First-principles data

According to PBE0-D3(BJ) on r²SCAN+rVV10 geometries, the reaction Sn-O + HF → Sn-F + H-O of one molecule with one Sn-O bond in amorphous ZnSnO3 (at one 2.08 Å bond picked as typical, with the attacked Sn bonded to 6 O, and the leaving O to 2 Zn and 2 Sn at angles of 100°, 102° and 129° to the bond) (remark: a learned potential made the glass; the molecule falls apart with no barrier; the attacked bond doesn't fully break) has a calculated HOMO–LUMO gap of the product cell at Γ of 3.05 eV.
At the PBE0-D3(BJ) on r²SCAN+rVV10 geometries level, the reaction La-O + HBr → La-Br + H-O of one molecule with one La-O bond in vitreous LaAlO3 (one La–O bond (2.79 Å, chosen for a low saddle-point energy), La under attack 6-fold coordinated by O, leaving O 4-fold by La at 87°, 127° and 130° to the bond) (remark: a learned potential made the glass; the molecule falls apart with no barrier; the attacked bond doesn't fully break) shows a calculated HOMO–LUMO gap of the product cell at Γ of 6.02 eV.
At the PBE0-D3(BJ) on r²SCAN+rVV10 geometries level, the reaction Hf-N + H2 → Hf-H + H-N of one molecule with one Hf-N bond in amorphous Hf2Si2O5N2 (at one 2.01 Å bond picked for a low transition state, with the attacked Hf bonded to 3 O and 2 N, and the leaving N to 4 Hf at angles of 96°, 103° and 151° to the bond) (remark: a learned potential made the glass) shows a calculated supercell bandgap at the Γ point prior to insertion of the molecule of 4.85 eV and a calculated HOMO–LUMO gap of the reactant-complex cell at Γ of 4.87 eV.
According to PBE0-D3(BJ) on r²SCAN+rVV10 geometries, the reaction Zn-O + HBr → Zn-Br + H-O of one molecule with one Zn-O bond in vitreous InGaZnO4 (at a representative 2.01 Å Zn–O bond, attacked Zn coordinated by 4 O, leaving O by 2 Zn and 2 In at 107°, 118° and 127° to the bond) (remark: a learned potential made the glass; the molecule falls apart with no barrier) has a calculated HOMO–LUMO gap of the product cell at Γ of 3.18 eV.
At the PBE0-D3(BJ) on r²SCAN+rVV10 geometries level, the reaction Al-O + H2 → Al-H + H-O of one molecule with one Al-O bond in amorphous Al2SiO5 (at one 1.92 Å bond picked for a low transition state, with the attacked Al bonded to 5 O, and the leaving O to 3 Al at angles of 124° and 127° to the bond) (remark: a learned potential made the glass) shows a calculated supercell bandgap at the Γ point prior to insertion of the molecule of 6.62 eV, a calculated HOMO–LUMO gap of the reactant-complex cell at Γ of 6.75 eV, a calculated E_g(Γ) at the transition state of 6.78 eV and a calculated HOMO–LUMO gap of the product cell at Γ of 6.71 eV.
At the r²SCAN+rVV10 level, the reaction Ca-O + H2 → Ca-H + H-O of one molecule with one Ca-O bond in amorphous CaMgSi2O6 (at one 2.45 Å bond picked for a low product, with the attacked Ca bonded to 5 O, and the leaving O to 1 Si, 1 Mg and 1 Ca at angles of 98° and 137° to the bond) (remark: a learned potential made the glass) shows a calculated supercell bandgap at the Γ point prior to insertion of the molecule of 4.73 eV, a calculated HOMO–LUMO gap of the reactant-complex cell at Γ of 4.64 eV, a calculated E_g(Γ) at the transition state of 4.38 eV and a calculated HOMO–LUMO gap of the product cell at Γ of 3.99 eV.
At the PBE0-D3(BJ) on r²SCAN+rVV10 geometries level, the reaction Hf-O + H2S → Hf-SH + H-O of one molecule with one Hf-O bond in amorphous HfSiO4 (at one 2.07 Å bond picked as typical, with the attacked Hf bonded to 6 O, and the leaving O to 1 Si and 2 Hf at angles of 100° and 141° to the bond) (remark: a learned potential made the glass; the attacked bond doesn't fully break) shows a calculated E_g(Γ) at the transition state of 5.06 eV and a calculated HOMO–LUMO gap of the product cell at Γ of 6.08 eV.